First-principles data

LiSrTa2O6(OH) (Ama2) by r²SCAN => volume 12.0 Å³ per atom
rhombohedral FeF₃·9H₂O (R3) by r2SCAN+U+rVV10 => hole mass (in the ab plane) 13 m_e, hole mass (along c) 7.9 m_e
tetragonal NbHfSi₂As₂ (P4mm) by r²SCAN => reflectance (450 nm) 52 %, reflectance (550 nm) 48 %, reflectance (633 nm) 45 %, reflectance (650 nm) 44 %
orthorhombic GaAgCa₃ (Cmcm) by r²SCAN => formation energy -0.32 eV per atom
orthorhombic AuCeBaSe₂S (Cmcm) by r2SCAN+rVV10 => sizes of spin moments (with spin-orbit coupling, Ce) 0.99 μB
Li4YPu3S8 (R-3m) by r²SCAN => electron density of states mass 14 m_e, effective density of conduction states at 300 K 1.4e+21 per cm³, distance to the next conduction band of its spin 0.00 eV, distance to the conduction bottom of the other spin 0.70 eV, hole mass 38 m_e, hole density of states mass 18 m_e
Bi2ScO4Cl (P4/mmm) by r²SCAN => nearest neighbours (Bi–O) 2.20 Å, nearest neighbours (Sc–O) 2.27 Å, nearest neighbours (Bi–Cl) 3.35 Å
monoclinic CuPtFe (P2₁/m) by r²SCAN => elastic constant (C44) 45.2 GPa, elastic constant (C55) 72.7 GPa, elastic constant (C66) 29.0 GPa, elastic constant (C15) -2.2 GPa, elastic constant (C25) 9.5 GPa, elastic constant (C35) -0.4 GPa
monoclinic In₃Au₂Ca₂ (C2/m) by r²SCAN => electrons per atom (filled shells, Au 5d) 9.7, band centre from the Fermi level (filled shells, Au 5d) -4.99 eV, electrons per atom (filled shells, In 5s) 1.3, band centre from the Fermi level (filled shells, In 5s) -5.63 eV, electrons per atom (filled shells, In 5p) 2.5, band centre from the Fermi level (filled shells, In 5p) -2.86 eV
C3H13CaO11P (P21) by r2SCAN+rVV10 => mean Bader basin volume (Ca) 11.8 Å³, mean Bader basin volume (H) 2.8 Å³, mean Bader basin volume (C) 5.9 Å³, mean Bader basin volume (P) 3.0 Å³, mean Bader basin volume (O) 17.2 Å³
tetragonal Zn₄Au₃PdLa₂ (P4̄m2) by r²SCAN => formation energy -0.63 eV per atom
cubic InAgCs₂At₆ (Fm3̄m) by r2SCAN+rVV10 => mean Bader basin volume (Cs) 43.0 Å³, mean Bader basin volume (Ag) 20.8 Å³, mean Bader basin volume (In) 20.1 Å³, mean Bader basin volume (At) 52.8 Å³
C10H12N8O4 (C2/c) by r2SCAN + spin-orbit coupling => valence spin splitting 0.00 meV, valence spin splitting coefficient α 0.00 eV Å, conduction spin splitting 0.00 meV, conduction spin splitting coefficient α 0.00 eV Å
rhombohedral BiLi₆Sb (R3̄m) by r²SCAN => computed band gap 0.88 eV
C18H10BrFNNiS10 (P1) by r2SCAN+rVV10 => elastic constant (C45) -2.8 GPa, elastic constant (C46) 3.8 GPa, elastic constant (C56) -4.6 GPa
monoclinic SnCa₂Na₄P₄ (Cc), Mössbauer signal from 119Sn nuclei by r2SCAN+rVV10 => isomer shift against CaSnO3 or SnO2 (Sn) 1.41 mm/s, quadrupole splitting (Sn) 0.40 mm/s, field gradient Vzz (Sn) -4.23 ×10²¹ V/m², field gradient's asymmetry (Sn) 0.90